formula  system  theory  remark  ¹⁷O quadrupolar coupling constant C_Q [MHz]  electric-field-gradient (EFG) asymmetry η
non-crystalline InGaZnO4  O atom (bonded to 3 In and 1 Zn; 3.55 Å from the defect) at an O vacancy (charge 0; the missing O was bonded to 1 In, 1 Ga and 1 Zn; nearest metals Zn at 1.6 Å, Ga at 1.9 Å, In at 1.9 Å, Ga at 2.6 Å and Ga at 3.0 Å)  r2SCAN meta-GGA  such values missed their lab check; a learned potential made the glass; the sign means little, as η is near 1  2.23  0.99